First-principles data

Calculations on SnRbCsTeS2 (space group C2/m) with r2SCAN+rVV10 yield an elastic constant (C44) of 1.8 GPa, an elastic constant (C55) of 14.5 GPa, an elastic constant (C66) of 3.4 GPa, an elastic constant (C15) of 7.6 GPa, an elastic constant (C25) of 0.5 GPa and an elastic constant (C35) of -4.8 GPa.
Calculations on InIrCa4 (space group P-1) with r²SCAN yield a mean Bader charge (Ca) of 1.23 e, a mean Bader charge (Ir) of -2.23 e and a mean Bader charge (In) of -2.69 e.
With r2SCAN+U shifted to the HSE06 gap, we obtain for Mn2V3SbP6O24 (space group P1) a refractive index at long wavelengths of 1.70, an electronic permittivity of 2.89, a refractive index at 589 nm of 1.72, a birefringence at long wavelengths of 0.039, a birefringence at 589 nm of 0.040 and a Abbe number of 41.
Calculations on Zn2Ba3Si4 (space group C2/m) with r²SCAN yield an interband ε2 (3 eV) of 13 and an interband ε2 (5 eV) of 8.3.